DFT results

crystal, symmetry, system, functional, remark, result
Br3ClCs2Yb, No. 71, -, PBEsol, doubtful, hole mass (harmonic mean over directions) 2.171 m_e
CsLiCu2Br4, I222, -, r²SCAN+D4+SOC, -, hole mass (harmonic mean over directions) 1.953 m_e
Cs4KAu5, P4/mmm, -, r2SCAN, -, hole mass (harmonic mean over directions) 0.211 m_e
F5H3Lu8O8, No. 160, -, r2SCAN, -, hole mass (harmonic mean over directions) 1.707 m_e; energy of mixing from LuOF and LuOH in the R-3m structure 10.75 meV/atom
ordered Mg0.5Cd0.5Se0.25Te0.75, No. 38, -, PBEsol+D3(BJ), -, hole mass (harmonic mean over directions) 0.280 m_e
Cd3Hg2S6Zn, No. 1, -, r2SCAN, -, hole mass (harmonic mean over directions) 0.321 m_e; shear modulus (Hill average) 18.31 GPa; Young's modulus (Hill average) 50.00 GPa; energy of mixing from Cd2HgS3 and Zn2HgS3 in the Cmc21 structure 4.034 meV/atom; Poisson's ratio (Hill average) 0.366; longitudinal speed of sound in a polycrystal 3.921 km/s
Ca5MgS6, No. 12, -, HSE06, -, hole mass (harmonic mean over directions) 0.498 m_e
Br6HgRbSc, No. 149, -, HSE06, doubtful, hole mass (harmonic mean over directions) 3.325 m_e
Cd2Cs2Po2S, No. 12, -, BLYP, -, hole mass (harmonic mean over directions) 0.400 m_e
S6Sn2Zr, No. 162, "2D form, thickness of 2 layers", GLLB-SC, doubtful, hole mass (harmonic mean over directions) 0.633 m_e
Cd4Mg2S4SeTe, No. 8, -, BEEF-vdW, -, hole mass (harmonic mean over directions) 0.327 m_e
BaSr3O8, Fmmm, -, r2SCAN, doubtful, hole mass (harmonic mean over directions) 1.843 m_e